## tetragonal CuNa2RbO2 (I4/mmm, #139)
DFT-PBEsol results
remark: doubtful
hole mass (harmonic mean over directions): 2.545 m_e

## Sc2GaAl2N5 (I-4m2)
TM results
hole mass (harmonic mean over directions): 1.321 m_e

## triclinic RuAs4 (P-1, #2)
mBEEF results
hole mass (harmonic mean over directions): 0.487 m_e

## trigonal GeSn2C3 (P3m1, #156)
r²SCAN-L results
hole mass (harmonic mean over directions): 0.295 m_e

## tetragonal B5N4Sb (I-4, #82)
DFT-PBEsol results
hole mass (harmonic mean over directions): 0.852 m_e
shear modulus (Hill average): 207.1 GPa
Young's modulus (Hill average): 484.6 GPa
elastic constant C11: 503.3 GPa
elastic constant C12: 77.58 GPa

## tetragonal InAgMg2Se4 (I-42m, #121)
MS-B86bl results
hole mass (harmonic mean over directions): 0.422 m_e

## orthorhombic NbTaRb2O6 (Imm2, #44)
DFT-r2SCAN results
remark: doubtful
hole mass (harmonic mean over directions): 1.671 m_e

## monoclinic Zn3CdS2Te2 (Pm, #6)
DFT (LDA) results
hole mass (harmonic mean over directions): 0.212 m_e

## tetragonal Sn2CsF5 (I4/mmm, #139)
DFT-PBEsol results
hole mass (harmonic mean over directions): 0.905 m_e

## cubic CaBa2H6 (Fm-3m, #225)
DFT-PBEsol results
hole mass (harmonic mean over directions): 2.095 m_e
shear modulus (Hill average): 18.99 GPa
Young's modulus (Hill average): 46.07 GPa
elastic constant C11: 61.91 GPa
elastic constant C12: 9.15 GPa

## monoclinic HgK2Cl4 (C2/m, #12)
r²SCAN+D3(BJ)-ATM results
remark: doubtful
hole mass (harmonic mean over directions): 1.545 m_e

## trigonal Zn5CaS4Te2 (P3m1, #156)
DFT-r2SCAN results
hole mass (harmonic mean over directions): 0.614 m_e

## tetragonal SnCu2BeTe4 (I-4, #82)
DFT-r2SCAN results
remark: doubtful: the gap is so narrow that the bands may be inverted
hole mass (harmonic mean over directions): 0.166 m_e

## rhombohedral Au3Rb2CsAs2 (R-3m, #166)
DFT-PBEsol results
hole mass (harmonic mean over directions): 0.574 m_e
shear modulus (Hill average): 10.00 GPa
Young's modulus (Hill average): 26.21 GPa
elastic constant C11: 33.89 GPa
elastic constant C12: 11.72 GPa

## MgHgCd2Te4 (Cm)
DFT (LDA) results
hole mass (harmonic mean over directions): 0.183 m_e

## Li2Al2TeSe3 (C2)
DFT-PBEsol results
hole mass (harmonic mean over directions): 0.527 m_e
shear modulus (Hill average): 15.80 GPa
Young's modulus (Hill average): 41.41 GPa
highest zone-centre vibration of the computed cell: 370.6 cm⁻¹
energy of mixing from LiAlSe2 and LiAlTe2 in the I-42d structure: 7.938 meV/atom
Poisson's ratio (Hill average): 0.310

## PbSn4Te5 (R-3m)
vdW-DF2 results
remark: doubtful
hole mass (harmonic mean over directions): 0.103 m_e

## monoclinic Sr2LiNa3O4 (Cm, #8)
DFT-PBEsol results
remark: doubtful
hole mass (harmonic mean over directions): 1.566 m_e

## trigonal GaB2NP2 (P3m1, #156)
rSCAN results
hole mass (harmonic mean over directions): 0.362 m_e

## BiSbSTe2 (P2/m)
r²SCAN+D3(BJ) results
hole mass (harmonic mean over directions): 0.158 m_e
highest zone-centre vibration of the computed cell: 212.6 cm⁻¹

## monoclinic Zn2Sn2Se3Te (Cm, #8)
DFT-PBEsol results
remark: doubtful: the gap is so narrow that the bands may be inverted
hole mass (harmonic mean over directions): 0.594 m_e

## half-Heusler BiCoHf
DFT (LDA) results
remark: doubtful
hole mass (harmonic mean over directions): 0.411 m_e

## ZnGePAs (Cc)
DFT-PBEsol results
hole mass (harmonic mean over directions): 0.132 m_e
shear modulus (Hill average): 45.50 GPa
Young's modulus (Hill average): 113.7 GPa
Poisson's ratio (Hill average): 0.249
longitudinal speed of sound in a polycrystal: 5.312 km/s
transverse speed of sound in a polycrystal: 3.070 km/s

## rhombohedral Sn2ZnCdO6 (R3, #146)
BEEF-vdW results
hole mass (harmonic mean over directions): 2.889 m_e